DFT results

InGaZnO₄ quenched into the amorphous state at 3 K ps⁻¹, O atom (neighbours Ga at 1.82 Å (which has 4 O), Ga at 1.87 Å (3 O), In at 2.08 Å (5 O); 2.58 Å from the defect) at an O vacancy holding one H (charge -1; as H on metal; the missing O was bonded to 1 In and 2 Ga; nearest metals Ga at 1.6 Å, In at 1.6 Å, Ga at 2.2 Å, In at 3.1 Å and Ga at 3.6 Å) by r2SCAN (remark: such values missed their lab check; a learned potential made the glass; metals trap two of the electrons, and in HSE06 such forms are almost never as stable as charge +1) => ¹⁷O QCC (C_Q) 5.18 MHz, asymmetry η_Q of the quadrupole coupling tensor 0.49
amorphous indium gallium zinc oxide with an atomic ratio of In:Ga:Zn = 2:1:1, O atom (bonded to 1 Ga and 2 Zn; 3.38 Å from the defect) at an O vacancy holding two H (charge 0; as two H on metals; the missing O was bonded to 2 Ga and 1 Zn; nearest metals Ga at 1.9 Å, Zn at 1.9 Å, Ga at 2.2 Å, Ga at 2.8 Å and In at 3.6 Å) by LAK on r²SCAN geometries (remark: such values missed their lab check; a learned potential made the glass; includes a lasting rearrangement of the glass) => ¹⁷O QCC (C_Q) 4.48 MHz